Computed values

Crystal	Space group	Case	Functional	Remark	Result
Zr2Cd3	I4/mmm	-	DFT-r2SCAN	-	cell volume per atom 21.4 Å3/atom
BiAs3O6	No. 4	substitutional Ge on the As site	derived from HSE06, and from the study of a defect (r2SCAN+rVV10, against HSE06's band edges)	-	impurity acceptor level depth, measured from the closest band edge 1.83 eV
PbSnTe2	No. 83	-	r2SCAN+rVV10	-	magnetization M 0.00 Bohr magnetons per atom
CoPt2Zn	No. 139	-	DFT-r2SCAN	-	largest atom-resolved magnetic moment 2.13 Bohr magnetons; magnetization 0.49 T; absolute value of the spin polarization at E_F 30 %; lowest energy among non-FM spin configurations, referenced to FM 30 meV per magnetic atom
W2NiRh2Ir3	Amm2	-	DFT-r2SCAN	-	formation energy from the elements -0.28 eV atom⁻¹
Be2SiC2	No. 115	-	DFT-r2SCAN	-	magnetization M 0.00 Bohr magnetons per atom
AgIn7Ga8Al16O48	No. 3	-	DFT-HSE06	-	calculated band gap 1.30 eV
Cu16Sb2Si7Se23(010)	No. 1	-	DFT-r2SCAN	may be polar	surface energy γ 0.34 J/m^2